Q: What does DFT (r2SCAN) give for NiPt3Al8 (Pm-3m) (remark: without LO-TO splitting)?
A: The top optical phonon is 342 cm-1.

Q: What does DFT (r2SCAN) give for YFe$_{2}$Ga$_{2}$C (P4/mmm) ((001) plane strained biaxially by +3%, remaining dimensions unchanged) (remark: without LO-TO splitting)?
A: The top optical phonon is 418 cm-1.

Task: estimate the CHGNet 0.3.0 (machine-learned potential) result for RuIrO4 (Cmmm) (remark: without LO-TO splitting).
Answer: top optical phonon 601 cm-1

Q: What does DFT-PBEsol give for β-MoB (Cmcm) (-0.5% biaxial strain in the (010) plane) (remark: without LO-TO splitting)?
A: The top optical phonon is 718 cm-1.

Task: estimate the PET-MAD-S 1.6 (machine-learned potential) result for Li$_{2}$ZnGeTe$_{4}$ (I$\bar{4}$2m) (remark: without LO-TO splitting).
Answer: top optical phonon 376 cm-1

Task: estimate the HISS result for IrNiSn$_{4}$ (P4/mmm) (remark: without LO-TO splitting).
Answer: top optical phonon 196 cm-1

Q: What does DFT-PBEsol give for MgCdSeS (Pmm2) (-2.25% biaxial strain in the (001) plane) (remark: without LO-TO splitting)?
A: The top optical phonon is 275 cm-1.

Task: estimate the DFT-PBEsol result for Cs$_{2}$InScS$_{4}$ (P$\bar{3}$m1) (in the unit cell of Rb$_{2}$InScS$_{4}$) (remark: without LO-TO splitting).
Answer: top optical phonon 343 cm-1